DFT results

tetragonal MnPd8 [I4/mmm] by DFT (PBEsol) => computed band gap 0.00 eV
tetragonal Mg5STe4 [I-4m2] by r2SCAN meta-GGA => bulk modulus 41 GPa